When the C_{i}–O_{i} complex in 4H-SiC (ground-state structure at each charge state q) is calculated with DFT (r2SCAN) (remark: not checked against measurements), the minimum principal component of the elastic dipole tensor for q = 0 (positive = expansive) is 10.0 eV, the median of the three elastic dipole tensor eigenvalues for the defect with charge 0 (positive when the crystal tends to expand) is 16.9 eV and the largest principal value of the elastic dipole tensor in charge state 0 (positive for lattice expansion) is 50.4 eV.